Simulation summary

Within r2SCAN ΔSCF on r2SCAN+rVV10 geometries, a B atom (in BH2; bonded to 2 H, and to O of the surface) of reacted B2H6 (split into BH2 (on Hf and O) and BH4 (on Hf)) on bare monoclinic HfO2(001) (coverage 0.95 per nm²) (remark: not checked against measurements; the surface is metastable, as it has a lower form; other products may be lower) is found to have a B 1s binding energy shift relative to B bonded to 4 H and B in gas-phase B$_2$H$_6$ of -0.03 eV, a B 1s chemical shift in the initial-state approximation, referenced to boron bonded to 4 H and one B in the free B$_2$H$_6$ molecule of 1.27 eV and a ΔBE_final-state(B 1s) vs. B bonded to 4 H and B in B$_2$H$_6$(g) of -1.30 eV.